{"compound": "α-cristobalite SiO2(101) with 4.9 single silanols per nm²", "system": "Cl atom (in AlCl3; bonded to Al; one of 6 alike) of reacted Al2Cl6 (split into 2 × AlCl3 (on O)), coverage 0.61 per nm²", "method": "r2SCAN on r2SCAN+rVV10 geometries", "remark": "other products may be lower", "ground-state Bader charge of Cl [e]": -0.80, "Bader atomic charge q(Cl) in the core-hole final state, hole charge counted [e]": 0.04, "increase in the adsorbate's Bader electron population with the core hole (an overestimate of the charge transfer)": 0.08, "range (max − min) of Cl 2p3/2 shifts over like atoms in the initial-state approximation [eV]": 0.74}